| Formula | Symmetry | Method | Volume [Å³ per atom] |
|---|---|---|---|
| HgZn4Se3Te2 | C2 | PBEsol | 25.7 |